Calculated properties

DFT-PBEsol run on OH-terminated α-cristobalite SiO2(101) with 4.9 single Si-OH groups per nm², band of the antisymmetric Si-O stretch of O bonded to two Si (mixed with the rock of CH3 bonded to N; one mode per cell) at the reacting site after the step O-H* + SiMe2(NMe2)2 → O-SiMe(NMe2)2* + CH4, 1.6 nm² cell (remark: not checked against measurements; the product may have lower forms) finished: IR intensity per cell with the field normal to the surface = 290 km/mol
DFT (r2SCAN) run on single C atom inserted into amorphous W2N, in one cell, at the highest saddle of the easiest endless path, with nearby atoms W 1.92, W 1.99, W 2.01 Å away (remark: a learned potential made the glass) finished: Bader charge Q_B of carbon = -1.16 e, C partial volume (approx.) = 7.9 Å3, displacement of the most displaced host atom (N) = 0.26 Å
scalar-relativistic r2SCAN run on S–Cu pair (neutral atoms, isolated), lowest electronic state found, spin-unrestricted finished: spin-squared expectation value ⟨S²⟩ at 0.5 Å = 0.76, spin-squared expectation value ⟨S²⟩ at 0.6 Å = 0.75, spin-squared expectation value ⟨S²⟩ at 0.7 Å = 0.76, spin-squared expectation value ⟨S²⟩ at 0.8 Å = 0.76, spin-squared expectation value ⟨S²⟩ at 0.9 Å = 0.76, spin-squared expectation value ⟨S²⟩ at 1 Å = 0.76
harmonic transition-state theory on RPBE//rev-vdW-DF2 run on cleavage of adsorbed SiCl3F into adsorbed SiCl3 and one F adatom on the Si-terminated (021) face of TiSi2 in the C49 structure (lattice constants ordered a < c < b) (remark: DFT didn't follow the whole path; the reactant is unbound in this method, so this means little) finished: base-10 logarithm of the forward reaction rate constant in s⁻¹ at 200 °C = 3.0, base-10 logarithm of the forward reaction rate constant in s⁻¹ at 300 °C = 4.5, base-10 logarithm of the forward reaction rate constant in s⁻¹ at 400 °C = 5.7
DFT (r2SCAN) run on low-density a-InGaZnO4 model with ρ = 5.24 g·cm⁻³, Zn atom (with a share of the trapped electrons; neighbours O at 1.98, 1.99 and 2.02 Å; nearest metal In at 2.66 Å; 4.3 Å from the defect) at interstitial H (charge -1; as a hydroxyl; nearest metals Ga at 2.5 Å, In at 2.6 Å, In at 2.9 Å, Ga at 2.9 Å and In at 3.0 Å) (remark: such values missed their lab check; a learned potential made the glass; metals trap two of the electrons, and in HSE06 such forms are almost never as stable as charge +1; includes a lasting rearrangement of the glass) finished: ⁶⁷Zn quadrupole coupling constant (C_Q) = 11.6 MHz, asymmetry η_Q of the quadrupole coupling tensor = 0.66
ωB97M-V//PBE0-D3(BJ) run on gas-phase reaction GeH3(OSiMe3) → GeH2 + SiMe3(OH) (remark: not checked against measurements) finished: enthalpy of activation at 298 K (one step) = 242.8 kJ mol⁻¹, ΔG‡ (298 K, 1 bar), one step = 245 kJ mol⁻¹, ΔG‡ (500 K, 1 bar), one step = 245 kJ mol⁻¹, ΔG‡ (700 K, 1 bar), one step = 246 kJ mol⁻¹
r2SCAN+rVV10 run on parallel-plate capacitor of wurtzite-type AlN(0001) with both Al(110) plates grounded, 8 cation planes thick, fcc Al strained to fit the film, abrupt single-domain model (remark: not checked against measurements) finished: normal component of the zero-field polarization for the geometry of the film's central layers, measured from the centrosymmetric layered hexagonal structure = 135.4 μC/cm2, electric displacement field (D) at the film midplane = 135.5 μC/cm2, out-of-plane strain at the film center relative to bulk with the same in-plane lattice parameters = 0.1 %, bulk value of the average out-of-plane cation–anion polar shift = 0.59 Å
LC-ωPBE-D3(BJ)/SMD//B3LYP-D4 run on Ge-Ge bond cleavage in GeH(GeH3)2-GeH3 (a cluster model of germanium) by OH⁻ in aqueous solution, 3 further explicit waters, etchant at 1 mol/L, direct path with no adduct (remark: this method missed its lab check; the change with temperature is unreliable; ωB97M-V's barriers for Ge and SiGe are far above those from measured etch rates) finished: decadic logarithm of the Eyring–Polanyi rate per bond in s⁻¹ at 80 °C with etchant at 1 mol dm⁻³ = -7.1